1. Li2CeI6 (space group P-31m): r²SCAN+rVV10 ρ 4.70 g cm⁻³, ΔE vs. competing phases 16 meV/atom, E_coh 3.14 eV/atom
2. K2PtF6 (space group P-3m1): DFT-r2SCAN ρ 4.88 g cm⁻³, ΔE vs. competing phases -73 meV/atom, E_coh 3.79 eV/atom